Zn$_{2}$Ga$_{5}$ (C2/c, #15) | DFT (r2SCAN) | nearest neighbours (Zn–Ga) 2.66 Å
NbAgAu (P4/nmm, #129) | DFT (r2SCAN) | nearest neighbours (Ag–Ag) 2.85 Å | nearest neighbours (Au–Au) 2.85 Å | nearest neighbours (Nb–Nb) 2.85 Å
LaPtAuIn (F$\bar{4}$3m, #216) | DFT (r2SCAN) | nearest neighbours (Au–In) 3.07 Å | nearest neighbours (La–Pt) 3.07 Å | nearest neighbours (Pt–In) 3.07 Å
Pd$_{6}$Ag$_{5}$Sn (P2/m, #10) | DFT (r2SCAN) | nearest neighbours (Pd–Sn) 2.71 Å | nearest neighbours (Pd–Ag) 2.73 Å
ordered PdIn$_{0.75}$Al$_{0.25}$ (P4/mmm, #123) | DFT (r2SCAN) | nearest neighbours (Pd–Al) 2.65 Å | nearest neighbours (Pd–In) 2.82 Å
BaSr7MnTi7O24 (R3m) | r2SCAN+U | nearest neighbours (Mn–O) 1.92 Å | nearest neighbours (Ti–O) 1.94 Å | nearest neighbours (Sr–O) 2.70 Å | nearest neighbours (Ba–O) 2.79 Å
barium metatantalate (C2/m, #12) | DFT (r2SCAN) | nearest neighbours (Ta–O) 1.82 Å | nearest neighbours (Ba–O) 2.67 Å
Ba$_{2}$Ca$_{2}$Zn (I4/mmm, #139) | DFT (r2SCAN) | nearest neighbours (Ba–Zn) 3.48 Å | nearest neighbours (Ca–Ca) 3.93 Å